First-principles data

1. BeGeN$_2$, thin (110)-oriented layer, ~7 Å thick, indexed on the ordered crystal's axes: HISS+SOC calculated direct gap E$_g$,dir 3.754 eV
2. trigonal Pb$_5$CdS$_6$(10-10) slab [No. 164], film thickness 10.7 Å: HISS+SOC calculated direct gap E$_g$,dir 1.319 eV
3. rhombohedral FrLuSe$_2$(11-20) slab [No. 166], film thickness 4.1 Å: hybrid DFT (HSE06) calculated direct gap E$_g$,dir 3.292 eV
4. monoclinic ZrPtSSe$_3$ [No. 6]: DFT (LDA) calculated direct gap E$_g$,dir 0.447 eV